First-principles data

| Crystal | Space group | Case | Method | Remark | Substitution energy E<sub>sub</sub> [eV] |
|---|---|---|---|---|---|
| ordered WSe<sub>1.25</sub>S<sub>0.75</sub> | Cm, No. 8 | P<sub>S</sub> (site 1 of 3), 1/6 substitution | PBE+D3(BJ) | - | 1.77 |
| ordered Sn<sub>0.5</sub>Si<sub>0.5</sub>O<sub>2</sub> | P2<sub>1</sub>, No. 4 | Ge<sub>Sn</sub>, 1/6 substitution | GGA-PBEsol | doubtful | -1.01 |
| Pt<sub>2</sub>S<sub>2</sub>SeTe | Pm, No. 6 | Sb<sub>Te</sub>, 1/8 substitution | SevenNet-l3i5 (machine-learned potential) | doubtful: it includes the strain energy of another functional's geometry | -0.15 |
| NbMoS<sub>4</sub> | P-6m2, No. 187 | As<sub>S</sub> (next to 3 Nb), 1/16 substitution | DFT-LDA | doubtful: it includes the strain energy of another functional's geometry | 2.28 |
| ordered W<sub>0.25</sub>Mo<sub>0.75</sub>S<sub>2</sub> | Imm2, No. 44 | Fe<sub>Mo</sub> (site 2 of 2), 1/6 substitution | PBE+D3(BJ) | - | 2.84 |
| ordered PbS<sub>0.5</sub>Te<sub>0.5</sub> | R-3m, No. 166 | P<sub>S</sub>, 1/7 substitution | r²SCAN | doubtful: it includes the strain energy of another functional's geometry | 1.78 |
| RbCu<sub>4</sub>S<sub>3</sub> | P4/mmm, No. 123 | Se<sub>S</sub> (8-fold site), 1/12 substitution | GGA-PBE | doubtful: it includes the strain energy of another functional's geometry | 0.33 |
| BaCd<sub>2</sub>P<sub>2</sub> | P-3m1, No. 164 | Sn<sub>P</sub>, 1/12 substitution | GGA-PBEsol | - | 1.60 |